DFT results

ferroelectric orthorhombic HfO2, tungsten on the hafnium site (W_Hf), total spin moment of 2 μB in the -2 charge state and 1 μB in the -3 charge state by DD-r2SCAN + one-dimensional multiphonon theory with HSE06 coupling (remark: one charge is never the lowest (negative U); depends on where the coupling is taken; such values missed their lab check badly, and real capture can be far faster) -> σn (direct multiphonon, 300 K, q = -2) 1.5e-17 cm²
amorphous In-Zn oxide (In:Zn = 2:1), In atom (bonded to 6 O; 3.05 Å from the defect) at an O vacancy holding two H (charge +2; as one H on metal and a hydroxyl; the missing O was bonded to 4 In; nearest metals In at 1.9 Å, In at 2.0 Å, In at 2.4 Å, In at 2.6 Å and In at 3.3 Å) by HSE06 on r2SCAN geometries (remark: such values missed their lab check, which had only other elements; a learned potential made the glass; includes a lasting rearrangement of the glass) -> ¹¹⁵In NMR quadrupolar coupling parameter C_Q -106 MHz